First-principles data

[ωB97M-V/C-PCM//B3LYP-D4] aqueous-phase hydrolysis of the Ga-As linkage by H3O⁺ in the Ga(OH)2(H2O)-AsH2 cluster representing GaAs, 2 extra explicit H2O, [etchant] = 1 M, hydrolysis pathway (remark: this method missed its lab check; includes the metal's uptake of water; the metal may hold too few waters): Gibbs energy of the product complex relative to the separated reactants (25 °C) = -4.3 kJ/mol
[LC-ωPBE-D3(BJ)/SMD//B3LYP-D4] Si-Si scission by OH⁻(aq) (Si model cluster: SiH(SiH3)2-SiH3), no added explicit waters, c(etchant) = 1 mol dm⁻³, via an associative pathway (remark: this method missed its lab check; with so few waters the separated reactants lie too high, so the etchant seems too reactive): Gibbs energy of the product complex relative to the separated reactants (25 °C) = -65.6 kJ/mol